Formula	Symmetry	Functional	Result
Cu3Ag2Pt	Cm, #8	EAM (force field)	Hill shear modulus 38.81 GPa; Young's modulus E in the Hill approximation 106.1 GPa
InYN2	P3m1, #156	DFT (PBEsol)	Hill shear modulus 34.45 GPa; Young's modulus E in the Hill approximation 93.73 GPa; C11 187.8 GPa; C12 106.8 GPa; C13 97.52 GPa
titanium orthosilicate (TiSiO4)	P2, #3	SevenNet-0 (machine-learned potential)	Hill shear modulus 22.47 GPa; Young's modulus E in the Hill approximation 60.27 GPa; Poisson's ratio νH in the Hill approximation 0.341; polycrystalline longitudinal sound velocity 6.388 km s⁻¹; aggregate shear-wave velocity VS 3.138 km s⁻¹; ΘD (elastic) 408.2 K
rock-salt barium monosulfide	-	PBE+SOC	Hill shear modulus 24.96 GPa; Young's modulus E in the Hill approximation 62.72 GPa; C11 94.14 GPa; C12 17.26 GPa; C44 18.57 GPa; Poisson's ratio νH in the Hill approximation 0.256